NaSnBi2 (space group P4/mmm); revTPSS (remark: doubtful: the cell and its end members may not have kept one structure); energy of mixing from NaSn3 and NaBi3 in the Pm-3m structure: -7.643 meV/atom
Na2Sn5Bi (space group I4/mmm); PBEsol (remark: doubtful: the cell and its end members may not have kept one structure); energy of mixing from NaSn3 and NaBi3 in the Pm-3m structure: -2.502 meV/atom